DFT results

| Compound | Symmetry | Theory | Volume [Å^3/atom] |
|---|---|---|---|
| Ti3Zn | Pm-3m | DFT (r2SCAN) | 16.0 |